Ag on Mo's site in 2H-MoSe2 in P63/mmc (with the pure elements as reservoirs) was studied in rev-vdW-DF2 with HSE06 band edges (remark: not checked against measurements), where its defect formation energy with EF halfway between the VBM and CBM equals 5.27 eV and its preferred defect charge q with the electron chemical potential at mid-gap equals 0.00 e. Within HSE06 hybrid DFT, the Zn interstitial in c-boron nitride (each chemical potential set to the energy per atom of the pure element) (remark: a lower state may be missing; the guest may have taken a host atom's site; not converged with the cell's size; not checked against measurements) is found to have a defect formation energy with EF halfway between the VBM and CBM of 14.19 eV and a preferred defect charge q with the electron chemical potential at mid-gap of 0.00 e. Within HSE06 hybrid DFT, Mn incorporated on the Al sublattice in Ga3AlP4 in P-43m (chemically ordered alloy, elemental reservoirs (Δμi = 0 for all species)) (remark: a hybrid suits this metal reservoir poorly; not checked against measurements) is found to have a defect formation energy with EF halfway between the VBM and CBM of 0.49 eV, a preferred defect charge q with the electron chemical potential at mid-gap of -1 e, an E_form at the VBM (q = +1) of 1.14 eV, an E_form at the VBM (q = 0) of 1.20 eV and an E_form at the VBM (q = -1) of 1.63 eV. Within r2SCAN+rVV10 with HSE06 band edges, Si incorporated on the S sublattice in galena (lead monosulfide) in Fm-3m (each chemical potential set to the energy per atom of the pure element) (remark: not checked against measurements) is found to have a defect formation energy with EF halfway between the VBM and CBM of 3.27 eV and a preferred defect charge q with the electron chemical potential at mid-gap of -2 e. Sr incorporated on the Be sublattice in wurtzite beryllium monoxide in P6_3mc (each chemical potential set to the energy per atom of the pure element) was studied in r2SCAN with HSE06 band edges (remark: not converged with the cell's size; not checked against measurements), where its defect formation energy with EF halfway between the VBM and CBM equals 5.66 eV and its preferred defect charge q with the electron chemical potential at mid-gap equals 0.00 e. Within r2SCAN with HSE06 band edges, Sn on Al's site in Ga7AlAs8 in F-43m (an ordered alloy, with the pure elements as reservoirs) (remark: not checked against measurements) is found to have a defect formation energy with EF halfway between the VBM and CBM of 1.34 eV and a preferred defect charge q with the electron chemical potential at mid-gap of 1 e. Within HSE06 hybrid DFT, the Ru interstitial in MgZn3Se4 in P-43m (chemically ordered alloy, elemental reservoirs (Δμi = 0 for all species)) (remark: a lower state may be missing; a hybrid suits this metal reservoir poorly; not checked against measurements) is found to have a defect formation energy with EF halfway between the VBM and CBM of 2.66 eV, a preferred defect charge q with the electron chemical potential at mid-gap of 1 e, an E_form at the VBM (q = +2) of 0.28 eV, an E_form at the VBM (q = +1) of 1.34 eV and an E_form at the VBM (q = 0) of 3.11 eV. Within r2SCAN with HSE06 band edges, Pd incorporated on the Al sublattice in ScAl7N8 in Cm (atomically ordered alloy, substitution at the 2a Wyckoff site, 4 neighbouring N atoms, average site–N distance 1.91 Å, atoms exchanged with the pure elements) (remark: not checked against measurements) is found to have a defect formation energy with EF halfway between the VBM and CBM of 6.78 eV and a preferred defect charge q with the electron chemical potential at mid-gap of -1 e. Within r2SCAN with HSE06 band edges, Pb incorporated on the Si sublattice in silicon carbodiimide nitride in Aea2 (each chemical potential set to the energy per atom of the pure element) (remark: not converged with the cell's size; not checked against measurements) is found to have a defect formation energy with EF halfway between the VBM and CBM of 5.58 eV and a preferred defect charge q with the electron chemical potential at mid-gap of -2 e. Ce incorporated on the Sc sublattice in cubic scandium sesquioxide (8a site, 6-fold coordinated by O, average neighbour distance 2.12 Å, with elemental reservoirs) was studied in rev-vdW-DF2 with HSE06 band edges (remark: not checked against measurements), where its defect formation energy with EF halfway between the VBM and CBM equals 0.97 eV and its preferred defect charge q with the electron chemical potential at mid-gap equals 1 e. Interstitial Ar in zinc-blende AlP in F-43m (with the pure elements as reservoirs) was studied in HSE06 hybrid DFT (remark: a lower state may be missing; not checked against measurements), where its defect formation energy with EF halfway between the VBM and CBM equals 5.49 eV, its preferred defect charge q with the electron chemical potential at mid-gap equals 0.00 e and its E_form at the VBM (q = 0) equals 5.49 eV. Within rev-vdW-DF2 with HSE06 band edges, vanadium incorporated on the Dy sublattice in C-type dysprosium sesquioxide (Wyckoff position 24d, 6 O neighbors, mean distance 2.28 Å, chemical potentials referenced to the elemental phases (Δμi = 0)) (remark: the guest's 4f shell is frozen; not checked against measurements) is found to have a defect formation energy with EF halfway between the VBM and CBM of 3.72 eV and a preferred defect charge q with the electron chemical potential at mid-gap of 1 e. Within rev-vdW-DF2 with HSE06 band edges, Pb incorporated on the Zn sublattice in MgZnSe2 in P-4m2 (chemically ordered alloy, elemental reservoirs (Δμi = 0 for all species)) (remark: not checked against measurements) is found to have a defect formation energy with EF halfway between the VBM and CBM of 1.47 eV and a preferred defect charge q with the electron chemical potential at mid-gap of 0.00 e. Within HSE06 hybrid DFT, Ta incorporated on the Bi sublattice in rhombohedral dibismuth triselenide (each chemical potential set to the energy per atom of the pure element) (remark: a hybrid suits this metal reservoir poorly; not checked against measurements) is found to have a defect formation energy with EF halfway between the VBM and CBM of -1.37 eV, a preferred defect charge q with the electron chemical potential at mid-gap of 2 e and an E_form at the VBM (q = +2) of -2.21 eV. Within HSE06 hybrid DFT, the Ta interstitial in 2H-molybdenum(IV) telluride (each chemical potential set to the energy per atom of the pure element) (remark: a lower state may be missing; not converged with the cell's size; a hybrid suits this metal reservoir poorly; not checked against measurements) is found to have a defect formation energy with EF halfway between the VBM and CBM of 1.39 eV, a preferred defect charge q with the electron chemical potential at mid-gap of 0.00 e, an E_form at the VBM (q = +1) of 1.13 eV and an E_form at the VBM (q = 0) of 1.39 eV. The Pd interstitial in rhombohedral lanthanum aluminium oxide (each chemical potential set to the energy per atom of the pure element) was studied in r2SCAN with HSE06 band edges (remark: a lower state may be missing; not checked against measurements), where its defect formation energy with EF halfway between the VBM and CBM equals 6.71 eV and its preferred defect charge q with the electron chemical potential at mid-gap equals 2 e. Pt incorporated on the Ce sublattice in cubic ceric oxide (each chemical potential set to the energy per atom of the pure element) was studied in rev-vdW-DF2 with HSE06 band edges (remark: not checked against measurements), where its defect formation energy with EF halfway between the VBM and CBM equals 11.16 eV and its preferred defect charge q with the electron chemical potential at mid-gap equals 0.00 e. The Ag interstitial in zinc-blende cadmium(II) telluride (each chemical potential set to the energy per atom of the pure element) was studied in rev-vdW-DF2 with HSE06 band edges (remark: a lower state may be missing; not checked against measurements), where its defect formation energy with EF halfway between the VBM and CBM equals 0.72 eV and its preferred defect charge q with the electron chemical potential at mid-gap equals 1 e. B on Se's site in Zn4SeS3 in P-43m (an ordered alloy, with the pure elements as reservoirs) was studied in HSE06 hybrid DFT (remark: not checked against measurements), where its defect formation energy with EF halfway between the VBM and CBM equals 6.05 eV, its preferred defect charge q with the electron chemical potential at mid-gap equals -1 e, its E_form at the VBM (q = +3) equals 2.81 eV, its E_form at the VBM (q = +1) equals 5.09 eV, its E_form at the VBM (q = -1) equals 7.57 eV and its E_form at the VBM (q = -2) equals 9.96 eV. Within HSE06 hybrid DFT, Ni incorporated on the Al sublattice in InAl3As4 in P-43m (chemically ordered alloy, elemental reservoirs (Δμi = 0 for all species)) (remark: a hybrid suits this metal reservoir poorly; not checked against measurements) is found to have a defect formation energy with EF halfway between the VBM and CBM of 1.42 eV, a preferred defect charge q with the electron chemical potential at mid-gap of -1 e, an E_form at the VBM (q = 0) of 2.25 eV, an E_form at the VBM (q = -1) of 2.49 eV and an E_form at the VBM (q = -2) of 4.25 eV. B incorporated on the Zn sublattice in MgZn7Se8 in F-43m (ordered alloy, site 24g, 4 × Se at ⟨d⟩ = 2.46 Å, μi = μi(elemental) for every species) was studied in HSE06 hybrid DFT (remark: not checked against measurements), where its defect formation energy with EF halfway between the VBM and CBM equals 2.54 eV, its preferred defect charge q with the electron chemical potential at mid-gap equals 1 e and its E_form at the VBM (q = +1) equals 1.29 eV. Within rev-vdW-DF2 with HSE06 band edges, Ni on Bi's site in rhombohedral Bi2Te3 in R-3m (with the pure elements as reservoirs) (remark: not checked against measurements) is found to have a defect formation energy with EF halfway between the VBM and CBM of 1.50 eV and a preferred defect charge q with the electron chemical potential at mid-gap of -1 e. Within HSE06 hybrid DFT, Au incorporated on the Al sublattice in GaAl7N8 in Cm (atomically ordered alloy, substitution at the 2a Wyckoff site, 4 neighbouring N atoms, average site–N distance 1.90 Å, atoms exchanged with the pure elements) (remark: not checked against measurements) is found to have a defect formation energy with EF halfway between the VBM and CBM of 8.03 eV, a preferred defect charge q with the electron chemical potential at mid-gap of -1 e, an E_form at the VBM (q = +1) of 7.70 eV, an E_form at the VBM (q = 0) of 8.76 eV, an E_form at the VBM (q = -1) of 10.65 eV and an E_form at the VBM (q = -2) of 13.37 eV. Er incorporated on the Mg sublattice in Mg3CdTe4 in P-43m (chemically ordered alloy, elemental reservoirs (Δμi = 0 for all species)) was studied in r2SCAN+rVV10 with HSE06 band edges (remark: the guest's 4f shell is frozen; not checked against measurements), where its defect formation energy with EF halfway between the VBM and CBM equals -0.57 eV and its preferred defect charge q with the electron chemical potential at mid-gap equals 1 e. Within rev-vdW-DF2 with HSE06 band edges, Ru on Al's site in InAl3P4 in P-43m (an ordered alloy, with the pure elements as reservoirs) (remark: not checked against measurements) is found to have a defect formation energy with EF halfway between the VBM and CBM of 2.72 eV and a preferred defect charge q with the electron chemical potential at mid-gap of 0.00 e. Se incorporated on the F sublattice in trigonal yttrium oxide fluoride (each chemical potential set to the energy per atom of the pure element) was studied in HSE06 hybrid DFT (remark: not checked against measurements), where its defect formation energy with EF halfway between the VBM and CBM equals 7.68 eV, its preferred defect charge q with the electron chemical potential at mid-gap equals -1 e, its E_form at the VBM (q = +1) equals 5.75 eV and its E_form at the VBM (q = -1) equals 11.00 eV. The Ar interstitial in InAlP2 in P-4m2 (each chemical potential set to the energy per atom of the pure element) was studied in r2SCAN with HSE06 band edges (remark: a lower state may be missing; not checked against measurements), where its defect formation energy with EF halfway between the VBM and CBM equals 4.71 eV and its preferred defect charge q with the electron chemical potential at mid-gap equals 0.00 e. Within rev-vdW-DF2 with HSE06 band edges, C on Zn's site in zinc-blende ZnS in F-43m (with the pure elements as reservoirs) (remark: not checked against measurements) is found to have a defect formation energy with EF halfway between the VBM and CBM of 6.25 eV and a preferred defect charge q with the electron chemical potential at mid-gap of 1 e. Interstitial Mn in alpha-AlF3 in R-3c (with the pure elements as reservoirs) was studied in HSE06 hybrid DFT (remark: a lower state may be missing; a hybrid suits this metal reservoir poorly; not checked against measurements), where its defect formation energy with EF halfway between the VBM and CBM equals 0.16 eV, its preferred defect charge q with the electron chemical potential at mid-gap equals 2 e, its E_form at the VBM (q = +2) equals -10.39 eV and its E_form at the VBM (q = +1) equals -2.60 eV. Ga incorporated on the Sr sublattice in Aurivillius-phase strontium bismuth tantalum oxide in Cmc2_1 (each chemical potential set to the energy per atom of the pure element) was studied in HSE06 hybrid DFT (remark: not checked against measurements), where its defect formation energy with EF halfway between the VBM and CBM equals 4.24 eV, its preferred defect charge q with the electron chemical potential at mid-gap equals 1 e, its E_form at the VBM (q = +1) equals 2.36 eV and its E_form at the VBM (q = -1) equals 8.46 eV. Co incorporated on the Bi sublattice in BiSbTe3 in P2/m (chemically ordered alloy, elemental reservoirs (Δμi = 0 for all species)) was studied in r2SCAN+rVV10 with HSE06 band edges (remark: an unsure finite-size correction; not checked against measurements), where its defect formation energy with EF halfway between the VBM and CBM equals 1.08 eV and its preferred defect charge q with the electron chemical potential at mid-gap equals -1 e. Within r2SCAN+rVV10 with HSE06 band edges, C on S's site in Ge4SeS3 in P-1 (an ordered alloy, on the 2i site with 3 Ge neighbours at a mean 2.43 Å, with the pure elements as reservoirs) (remark: not checked against measurements) is found to have a defect formation energy with EF halfway between the VBM and CBM of 3.24 eV and a preferred defect charge q with the electron chemical potential at mid-gap of -2 e.